Calculated properties

3C-SiC (space group F-43m), Be on C's site, charge +4, Be relaxed off the site, like an interstitial beside a vacancy, no free-carrier scattering by PBEsol (partly with r²SCAN force constants) + T-matrix and Boltzmann transport (remark: the same calculation in r2SCAN missed its lab check on dopants that give free carriers; the defect's scattering is probably a little low; may not be converged in the phonon mesh; from a small supercell, whose images affect the defect strongly) => defect concentration for a 10% reduction in lattice thermal conductivity at 300 K 3.4e+18 cm^-3, defect concentration for a 50% reduction in lattice thermal conductivity at 300 K 6.1e+19 cm^-3